Simulation summary

crystal, symmetry, case, functional, remark, result, lab value
LiInPI, R3m, -, PBE+D3(BJ), doubtful, harmonic mean of the directional hole effective masses 0.383 m_0, -
trigonal ordered ZnS0.625Se0.375, "P3m1, No. 156", +2% biaxial strain parallel to (0001), DFT-r2SCAN, -, average electron effective mass 0.17 m_0, -
orthorhombic PbGeO4, "Cmmm, No. 65", -, SCAN, -, ΔE_f -1.30 eV/atom, -
niningerite (magnesium monosulfide), -, "-1.5% strain along the [001] axis, no transverse cell relaxation", DFT-PBEsol, -, minimum optical phonon frequency ω_min at the Γ point (imaginary modes negative) 241.6 cm⁻¹; average electronic part of the relative permittivity 5.480; directionally averaged long-wavelength refractive index 2.341; birefringence (n_e − n_o) -0.009, "unstrained MgS (Fm-3m): refractive index 2.271 (at 589 nm, 298 K); unstrained MgS (rock salt, Fm-3m): electronic permittivity 5.1"